Computed values

## fluorinated monoclinic HfO2(001), with 7.6 bridging F per nm², then modified (added HF: 5.7 per nm²), recoil ejection of H2O from the surface, kick along the outward normal to the group H2O as a whole, which has 1 O-Hf bond to the surface and whose O lies 0.31 Å below the highest atom, 1.06 nm² cell at 0 K
r²SCAN results
remark: not checked against measurements
frozen-atom removal energy (to take neutral H2O far away with every atom frozen): 1.76 eV